When ZnSb2O6 (ordonezite, P42/mnm) is measured, the density is 6.64 g/cm³. trigonal ZnSb2O6 (P-31m, trigonal) was studied in r2SCAN, where its density equals 6.43 g/cm³, its energy above competing phases equals 79 meV/atom and its cohesive energy equals 4.15 eV/atom.
tetragonal NaLaBe4N4 (P4/mcc, tetragonal) was studied in r2SCAN, where its volume equals 11 Å³ per atom.